Formula  Symmetry  Functional  Remark  Formation enthalpy [eV atom⁻¹]
In2Al2PAs3  Pmm2  DFT-PBEsol  -  -0.32
HfS2  Fd-3m  DFT (LDA)  doubtful: it includes the strain energy of another functional's geometry  -1.76
Al4TiO8  C2/m  DFT-r2SCAN  -  -3.29
HfNbMo2N4  P3m1  SevenNet-l3i5 (machine-learned potential)  -  -0.79
Ca2AgAu  Amm2  DFT-r2SCAN  -  -0.58
Cu2Ga2Se3S  C2  r²SCAN+D3(BJ)-ATM  -  -0.61
NbIrGe  P-6m2  MACE-MPA-0 (machine-learned potential)  -  -0.51
Ga2AlAsP4  Amm2  DFT-PBEsol  -  -0.17
Au2HgGeTe4  I-42m  DFT-HSE06  -  -0.13
MgLu2Al7  P-4m2  WC  doubtful: it includes the strain energy of another functional's geometry  -0.14
TiW2  Fd-3m  TPSS  -  0.08
LaAuZnAl2  I-4m2  DFT-r2SCAN  -  -0.62
RhNiCuSn  F-43m  DFT-PBEsol  -  -0.23
Pt2Zn2Ga  P-3m1  BLYP  doubtful: it relaxed to a cell whose proportions differ from the given one's by over 8%  -0.50
BaSrLuAsO6  F-43m  AM05  -  -2.64
LaNiAgGa  R3m  r²SCAN+rVV10  -  -0.35
Co2Zn2Ge  P-3m1  DFT-r2SCAN  -  0.03
MgGePN  I2_12_12_1  PET-OMAD-S (machine-learned potential)  -  -0.31
RhCu2Al4  R-3m  DFT-r2SCAN  -  -0.48
SrGeTa2O8  C2/m  DFT-r2SCAN  -  -2.73
CaPt2SiGe  I4mm  SevenNet-l3i5 (machine-learned potential)  -  -0.84
Y2Sc6C  Fm-3m  DFT-r2SCAN  -  -0.08
Na2ScSbTe4  P2/m  DFT-PBEsol  -  -0.81
ZrHf2TaN4  P2/m  OFR2  doubtful: it includes the strain energy of another functional's geometry  -1.76